First-principles data

Calculations on a (0001)-oriented surface of KTa<sub>3</sub>MoSi<sub>8</sub>N<sub>16</sub> (space group No. 187) with r2SCAN meta-GGA yield a surface energy of 0.3 J/m².
Calculations on W<sub>2</sub>Te<sub>3</sub>Se (space group No. 187) with r2SCAN+rVV10 yield a volume of 24 Å³ per atom.
With HSE06 with spin-orbit coupling, we obtain for Na<sub>3</sub>Li<sub>3</sub>Sb<sub>2</sub> (space group No. 156) an excess of the least direct gap over the band gap by HSE06 with spin-orbit coupling of 0.10 eV and a narrowing of HSE06's band gap by spin-orbit coupling of 0.20 eV.
With r2SCAN meta-GGA, we obtain for a (110)-oriented surface of GaIr<sub>2</sub>O<sub>6</sub> (space group No. 136) a work function of 6.3 eV.